Mn1 O6 Sn1 Sr2 (R-3, No. 148) by r²SCAN → largest atomic moment 2.49 μB, magnetisation 0.00 T, lead of parallel spins over the best other order -4 meV per magnetic atom
Lu3Ni (Pnma) by GGA-PBE → net moment 0.0 μB per atom
Lu1 Pa1 Pt2 (Pmc21, No. 26) by r²SCAN → density 15.45 g/cm³, energy above competing phases 18 meV/atom, cohesive energy 6.73 eV/atom, states at Fermi level 0.82 per eV per atom
Hg2 Li2 S3 (Fmm2, No. 42) by r²SCAN → volume 24 Å³ per atom
As2 Gd1 Y2 (Immm, No. 71) by r²SCAN → volume 28 Å³ per atom
B2 Rh3 Sc1 (P6/mmm, No. 191) by r²SCAN → net moment 0.0 μB per atom
Be2 Co7 Hf3 (R-3m, No. 166) by GGA-PBE → net moment 0.2 μB per atom
Ba3Y2Th3O12 (P-3m1) by r²SCAN → density 7.50 g/cm³, energy above competing phases 65 meV/atom, cohesive energy 6.95 eV/atom
H4 V1 Zr1 (P4/mmm, No. 123) by r²SCAN → largest atomic moment 1.43 μB, magnetisation 0.47 T, size of the spin polarisation at Fermi level 1 %, lead of parallel spins over the best other order 83 meV per magnetic atom
Hg1 Ho3 (Pnma, No. 62) by GGA-PBE → density 9.96 g/cm³, energy above competing phases 28 meV/atom, states at Fermi level 1.04 per eV per atom
C1 Ca1 Ni2 (P6422, No. 181), double counting: fixed, kelvin: 600 by PBEsol+DMFT at 600 K with a fixed double counting → magnetic ions' share of the states at the poorer edge of the gap by DMFT, taken as 0 if there is no gap or a wide band sets it 0.0 %
LiNi2SbO6 (R3) by r²SCAN → energy of formation -1.4 eV per atom